Computed values

Crystal; Space group; System; Theory; Remark; Result
Mg3HfTa6O20; Cmmm; -; hybrid DFT (HSE06); -; calculated band gap 4.52 eV
GdZr6NbO16; P1; -; DFT (r2SCAN); -; cell volume per atom 12.1 A^3/atom
AlTaO4; P2/c; interstitial Cu atom (Cu_i); the study of a defect (r²SCAN, against HSE06's band edges, with one trapped carrier's self-interaction removed); -; "defect formation energy at mid-gap under the most favorable growth conditions 2.68 eV; interstitial incorporation energy of copper from its elemental phase, with the Fermi level at the centre of the band gap 2.68 eV"
HfNi4Pt; F-43m; -; DFT (r2SCAN); -; "shear modulus 108 GPa; E 280 GPa"
YBi22MoAs8Te24 (100); Cm; -; r²SCAN+rVV10; may be polar; surface energy σ 0.35 J/m^2
LiMgAl; Fddd; -; DFT (r2SCAN); -; "density 1.56 g/cc; cohesive energy of the solid 2.31 eV atom⁻¹; DOS at EF 0.271 per eV per atom"
TiPd4In3; Pmmn; -; DFT (r2SCAN); -; B0 140 GPa
Zr7MnPt8Sn8; F-43m; -; DFT (r2SCAN); -; ΔEf -1.04 eV atom⁻¹
Li3Zr2Ir4Te12; P-3m1; -; r²SCAN+D4; -; cell volume per atom 24.3 A^3/atom
ordered Cs0.5Rb0.5AlTe2; C2/c; -; r²SCAN+rVV10; -; "shear modulus 9 GPa; E 24 GPa"
Na2Sr2Th3N6; R-3m; -; r²SCAN+rVV10; -; "density 7.44 g/cc; formation energy ΔEcp relative to the most competing phases 22 meV/atom; cohesive energy of the solid 5.46 eV atom⁻¹"
ζ′-Ag2Ga; -; -; DFT (r2SCAN); -; "density 9.42 g/cc; formation energy ΔEcp relative to the most competing phases 1 meV/atom; cohesive energy of the solid 2.87 eV atom⁻¹; DOS at EF 0.31 per eV per atom"